{"compound": "Zn5SSe3Te", "space_group": "No. 44", "method": "LDA", "electron band mass [m_0]": 0.09}